DFT results

Formula; Space group; System; Method; Remark; Result
Ba4BiSe2; I4_1/amd; La at the Ba position, 1 in 16; WC; -; mean density of states in a window of roughly ±0.4 eV centred on EF 0.666 states/eV per atom
PtPdSi; P4/nmm; neutral Pt antisite on the Pd site, 24-atom cell; hybrid DFT (HSE06); -; mean density of states in a window of roughly ±0.4 eV centred on EF 0.157 states/eV per atom
Sc2MnRh5B2; P4/mbm; -; optPBE-vdW; not the ground state; "mean density of states in a window of roughly ±0.4 eV centred on EF 0.452 states/eV per atom; spin polarization near EF 30.43 %; maximum atom-resolved spin moment 3.575 Bohr magnetons"
HfTiIr2Co2Zn2; P-4m2; -; optB88-vdW; doubtful: the average over energy may be far from the value at the Fermi level itself, and can even change the other way; mean density of states in a window of roughly ±0.4 eV centred on EF 0.388 states/eV per atom
ordered RuGe0.125Si0.875; P4/mmm; Sb at the Si position (site 5 of 5), 14.3% Sb; HSE12s; -; mean density of states in a window of roughly ±0.4 eV centred on EF 0.169 states/eV per atom
ordered Hf0.25Zr0.75Se1.5Te0.5; P3m1; -; optB88-vdW; -; mean density of states in a window of roughly ±0.4 eV centred on EF 0.195 states/eV per atom
CaPd2In7; I4/mmm; neutral In vacancy (5-fold site), 30-atom cell; DFT (r2SCAN); -; mean density of states in a window of roughly ±0.4 eV centred on EF 0.390 states/eV per atom
Fe5Al8; I-43m; Ti substituting for Fe (12-fold site), 1 in 10; HSE03; -; "mean density of states in a window of roughly ±0.4 eV centred on EF 0.300 states/eV per atom; spin polarization near EF -13.16 %; total magnetization of the cell 21.69 Bohr magnetons; maximum atom-resolved spin moment 2.964 Bohr magnetons"
FeCo11Ni3Cu3; P3; far pair; hybrid DFT (HSE06); doubtful: the run may have ended in a false, metastable or unconverged electronic or spin state; "mean density of states in a window of roughly ±0.4 eV centred on EF 0.352 states/eV per atom; spin polarization near EF -39.40 %; total magnetization of the cell 52.27 Bohr magnetons; maximum atom-resolved spin moment 3.284 Bohr magnetons"
Mo2NiAl9; P1; neutral Al vacancy (site 5 of 5), 36-atom cell; r2SCAN+rVV10; doubtful: the average over energy may be far from the value at the Fermi level itself, and can even change the other way; mean density of states in a window of roughly ±0.4 eV centred on EF 0.526 states/eV per atom
ZrTaCo4; F-43m; neutral Zr vacancy, 24-atom cell; hybrid DFT (HSE06); -; "mean density of states in a window of roughly ±0.4 eV centred on EF 0.582 states/eV per atom; spin polarization near EF 5.84 %; total magnetization of the cell 24.3 Bohr magnetons; maximum atom-resolved spin moment 2.112 Bohr magnetons"
CuRu5Pt2Zn2; C2; -; hybrid DFT (HSE06); -; mean density of states in a window of roughly ±0.4 eV centred on EF 0.682 states/eV per atom
dizirconium silicide; I4/mcm; Al at the Zr position, 1 in 16; DFT (PBEsol); -; mean density of states in a window of roughly ±0.4 eV centred on EF 0.627 states/eV per atom
YTi2Co2; I4/mmm; Cu substituting for Co, 1 in 10; r2SCAN+rVV10; -; mean density of states in a window of roughly ±0.4 eV centred on EF 0.744 states/eV per atom
SrMg4Ge3; P4/mmm; -; optB86b-vdW; -; mean density of states in a window of roughly ±0.4 eV centred on EF 0.191 states/eV per atom
MnRuNiAl; F-43m; Co at the Ru position, 1 in 8; DFT (PBEsol); -; "mean density of states in a window of roughly ±0.4 eV centred on EF 0.663 states/eV per atom; spin polarization near EF 49.51 %; total magnetization of the cell 32.65 Bohr magnetons; maximum atom-resolved spin moment 3.090 Bohr magnetons"